First-principles data

Calculations on niobium-site platinum in hexagonal NbB$_{2}$ (space group P6/mmm) with RPBE on r2SCAN geometries (remark: not checked against measurements) yield a dissolution energy of Pt with elemental bulk Pt and Nb as reference states of 3.63 eV.

With r²SCAN, we obtain for an extra Co atom in amorphous Zn2SiO4 (charge +2, Fermi level at mid-gap, mean over cells' lowest sites) (remark: not checked against measurements; a learned potential made the glass) a solution energy referenced to bulk Co of -0.59 eV and a dissolution energy with respect to a free Co atom of -5.22 eV.

With optB86b-vdW on r2SCAN geometries, we obtain for niobium-site rhenium in tetragonal NbAl$_{3}$ (space group I4/mmm) (rich limits from the elemental reference phases or the onset of spontaneous vacancy formation, neglecting secondary compound phases) (remark: not checked against measurements) a dissolution energy of Re from bulk Re (Nb-rich) of 1.23 eV and a dissolution energy of Re from bulk Re (Al-rich) of -0.45 eV.

Calculations on niobium-site manganese in trigonal Nb$_{2}$N (space group P-31m) (rich limits from the elemental reference phases or the onset of spontaneous vacancy formation, neglecting secondary compound phases) with RPBE on r2SCAN geometries (remark: not checked against measurements) yield a dissolution energy of Mn from bulk Mn (Nb-rich) of 1.45 eV and a dissolution energy of Mn from bulk Mn (N-rich) of 0.23 eV.

Calculations on interstitial Ru in amorphous WO$_{3}$ (q = +3, midgap Fermi level, mean over the most stable site in each supercell) with DD-PBE0 on r2SCAN geometries (remark: not checked against measurements; a learned potential made the glass; the glass settled further in some cells) yield a dissolution energy with respect to a free Ru atom of -8.15 eV.

Calculations on Co on Pt's site in PtAl2 (space group Fm-3m) with optB86b-vdW on r2SCAN geometries (remark: not checked against measurements) yield a dissolution energy of Co with elemental bulk Co and Pt as reference states of 1.81 eV.

Calculations on titanium-site zirconium in hexagonal Ti$_{5}$Si$_{3}$ (space group P6$_{3}$/mcm) (most favorable crystallographically distinct site) with r²SCAN (remark: not checked against measurements) yield a dissolution energy of Zr with elemental bulk Zr and Ti as reference states of -0.10 eV.

Calculations on an extra Li atom in amorphous W2C (relaxed from the largest voids, mean over sites) with r²SCAN (remark: not checked against measurements; a learned potential made the glass; the glass settled further at some sites) yield a solution energy referenced to bulk Li of -0.09 eV.

Calculations on boron-site iridium in hexagonal ZrB$_{2}$ (space group P6/mmm) with r²SCAN (remark: not checked against measurements; may not be converged with the cell's size) yield a dissolution energy of Ir with elemental bulk Ir and B as reference states of 4.36 eV.

Calculations on one triplet O2 molecule in Hf$_{2}$Si$_{2}$O$_{5}$N$_{2}$ with an amorphous structure (most stable location in one simulation box, center-to-nearest-atom distance in undisturbed glass: 2.46 Å, shortest O···O contact: 2.52 Å) with r2SCAN+rVV10 (remark: not checked against measurements; a learned potential made the glass; the search can miss sites where the gas takes an electron or reacts) yield a binding energy of the dissolved species in the host (free gas as zero, negative if bound) of 0.56 eV and a zero-point energy (ZPE) contribution to the energy of solution of 0.06 eV.

Calculations on interstitial P in Ni2Al3 (space group P-3m1) (most stable site, P taken from PH3 with release of H2) with PBEsol on rescaled r2SCAN geometries (remark: not checked against measurements) yield a solution energy without ZPE correction of 0.56 eV and a dissolution energy with r2SCAN zero-point correction of 0.38 eV.

With PBEsol on rescaled r2SCAN geometries, we obtain for the V_N–F complex in tetragonal Ta$_{4}$N$_{5}$ (space group I4/m) (symmetry-distinct N site of lowest energy, 4 F–Ta and 12 F–N contacts, vacancy creation included, F$_{2}$ gas and elemental N as reservoirs) (remark: not checked against measurements) a solution energy without ZPE correction of 0.24 eV and a dissolution energy with r2SCAN zero-point correction of 0.25 eV.